| formula | symmetry | case | method | substitution energy [eV] |
|---|---|---|---|---|
| CaMg3 | Fm-3m | Cd substituting for Mg (next to 8 Mg), 1 in 24 | DFT-r2SCAN | -0.28 |